DFT results

Calculations on a (110) slab of CdKRbO2 (I4mm, tetragonal) (film thickness 5.6 Å) with HSE06 hybrid DFT yield an EA of 1.61 eV.

With DFT (PBEsol), we obtain for a (101) slab of GaKPo2 (I4/mcm, tetragonal) (film thickness 8.2 Å) an EA of 3.42 eV.

With r2SCAN meta-GGA, we obtain for a (001) slab of CaO2 (Immm, orthorhombic) (film thickness 11.4 Å) an EA of 1.78 eV.

With HSE06 hybrid DFT, we obtain for the (110) surface of BaMnAs2O8 (C2/m) (8.9 Å film) (remark: not the ground state) an EA of 4.37 eV.

With rev-vdW-DF2, we obtain for a free-standing 2D crystal of PbAt2 (R-3m, rhombohedral) (layer count 2) an EA of 4.13 eV.

With r2SCAN meta-GGA, we obtain for a (010) slab of AlGaNSb (Cc, monoclinic) (film thickness 11.2 Å) an EA of 3.79 eV.

Calculations on a free-standing 2D crystal of Pt3Hf2S7Se3 (Cm, monoclinic) (1-layer-thick film) with HSE06+D3(BJ) (remark: doubtful) yield an EA of 4.51 eV.

With rev-vdW-DF2, we obtain for the (010) surface of InGa3N2Sb2 (Cm) (7.6 Å film) an EA of 4.20 eV.

Calculations on a (001) slab of LaSe2 (P21/c, monoclinic) (film thickness 8.4 Å) with DFT (PBEsol) yield an EA of 3.68 eV.

Calculations on the (010) surface of RbGeF2Cl (P21/m) (9.0 Å film) with r²SCAN-L yield an EA of 2.09 eV.

With DFT (PBEsol), we obtain for a (100) slab of GeSi2 (I41/amd, tetragonal) (H-terminated 7.8 Å slab) an EA of 3.49 eV.

With DFT-LDA, we obtain for a (010) slab of SnGe2SeTe2 (Cm, monoclinic) (film thickness 8.3 Å) an EA of 4.45 eV.

With WC, we obtain for a (110) slab of TcSrO3 (thickness t ≈ 10 Å (ordered-cell indices)) an EA of 2.90 eV.

Calculations on a (11-20) slab of HgCdSeTe (R3m, rhombohedral) (film thickness 8.9 Å) with DFT (PBEsol) yield an EA of 4.46 eV.

Calculations on a (010) slab of double perovskite IrCeSr2O6 (film thickness 5.8 Å) with DFT (PBEsol) yield an EA of 3.93 eV.

With HSE06 hybrid DFT, we obtain for a (110) slab of Pb2SeTe (Pmn21, orthorhombic) (film thickness 12.6 Å) an EA of 3.85 eV.

Calculations on a (110) slab of Nb2Ba2O7 (C2/m, monoclinic) (film thickness 18.6 Å) with DFT (PBEsol) yield an EA of 2.05 eV.

Calculations on the (100) surface of Bi2Se3 (P21/m) (7.2 Å film) with r2SCAN meta-GGA yield an EA of 4.42 eV.

With vdW-DF-cx, we obtain for a (010) slab of Au2Rb4O (C2/m, monoclinic) (film thickness 8.7 Å) an EA of 1.37 eV.

Calculations on a (110) slab of MgGeO3 (ca. 8 Å thick, outermost oxygen exchanged for selenium) with HSE06 hybrid DFT (remark: doubtful) yield an EA of 4.72 eV.

With HISS, we obtain for the (110) surface of In3NP2 (Cmc21) (3.8 Å film) an EA of 3.15 eV.

With r2SCAN meta-GGA, we obtain for the (100) surface of MgCdZn4O6 (C2/m) (6.5 Å film) an EA of 4.34 eV.

Calculations on a (100) slab of Ag2CaSiSe4 (I222, orthorhombic) (film thickness 10.6 Å) with HSE06 hybrid DFT yield an EA of 4.45 eV.

Calculations on a (110) slab of PbCsI3 (Cmcm, orthorhombic) (film thickness 9.0 Å) with HSE12s yield an EA of 2.92 eV.

Calculations on a free-standing 2D crystal of chloromagnesite (MgCl2) (layer count 2) with rSCAN yield an EA of 1.87 eV.

Calculations on the (100) surface of Ca2CdAs2 (Cmc21) (8.6 Å film) with r2SCAN meta-GGA yield an EA of 3.25 eV.

Calculations on a (110) slab of Sn2SrTe3 (Pmc21, orthorhombic) (film thickness 12.1 Å) with DFT (PBEsol) yield an EA of 3.51 eV.

With HSE06 hybrid DFT, we obtain for a (11-20) slab of CuYMgP2 (P3m1, trigonal) (film thickness 8.0 Å) an EA of 2.92 eV.

With r2SCAN meta-GGA, we obtain for a (010) slab of In2B2As3Sb (Cm, monoclinic) (film thickness 3.7 Å) an EA of 3.94 eV.

Calculations on the (110) surface of MgCdSSe (P4/mmm) (8.2 Å film) with HSE06 hybrid DFT yield an EA of 4.56 eV.

Calculations on a (010) slab of Cu2Ag2TeO6 (around 9 Å in thickness, indices relative to the ordered structure's axes, outermost Cu exchanged for Co) with HSE06 hybrid DFT yield an EA of 3.63 eV.

With LAK, we obtain for a (0001) slab of SnAgCl3 (R-3, rhombohedral) (film thickness 12.0 Å) an EA of 3.48 eV.